Calculated properties

- clean (110) surface of InP, reaction InMe3 → InMe2* + Me* (dissociative adsorption), periodic surface cell, 1.47 nm²: ωB97M-V//r²SCAN+rVV10 (remark: not checked against measurements) reactant adsorption energy (negative if bound) -1.35 eV, reaction energy with the separated reactants as the zero of energy, to the product -1.55 eV, reaction energy ΔE, separated reactants → product, at the most favorable site found -1.64 eV
- melt-quenched amorphous InGaZnO4 (quench rate 3 K/ps), O atom (bonded to 2 In and 2 Zn; 3.20 Å from the defect) at interstitial H (charge +1; as a hydroxyl; nearest metals Ga at 2.2 Å, Zn at 2.4 Å, Zn at 2.4 Å, Zn at 2.5 Å and In at 2.7 Å): DFT-r2SCAN (remark: such values missed their lab check; a learned potential made the glass) oxygen-17 quadrupolar coupling C_Q 2.34 MHz, electric field gradient asymmetry parameter 0.56